Calculated properties

According to rev-vdW-DF2, atomic H adsorbed on Al-terminated θ-CuAl2(001) precovered with 6.8 CH3 per nm² (1.46 nm² cell) (remark: the surface itself rearranges) has a nearest surface Al distance from adsorbate H of 1.67 Å.
According to r2SCAN+rVV10, SiHMe3 adsorbed on bare α-Al2O3(0001) (coverage 0.73 per nm², intact) (remark: at best metastable, as a reacted form is lower in r2SCAN+rVV10) has a minimum H-Al distance between adsorbate H and surface Al of 1.79 Å, a maximum change in Si–H bond length upon adsorption of 0.050 Å and a maximum change in Si–C bond length upon adsorption of -0.019 Å.
At the r2SCAN+rVV10 level, GeH₄ on the bare AlN(10-10) surface (coverage 1.08 per nm², intact) (remark: at best metastable, as a reacted form is lower in r2SCAN+rVV10) shows a minimum H-Al distance between adsorbate H and surface Al of 1.91 Å and a maximum change in Ge–H bond length upon adsorption of 0.047 Å.
According to rev-vdW-DF2, AlH(CH₃)₂I adsorbed on the (110) facet of Al₃Ta with Al as the terminating layer has a nearest surface Al distance from adsorbate H of 1.73 Å, a nearest surface Al distance from adsorbate I of 2.84 Å, an Al-C bond length of the adsorbed species of 1.96 Å, an Al-H bond length of the adsorbed species of 1.71 Å and an Al-I bond length of the adsorbed species of 2.70 Å.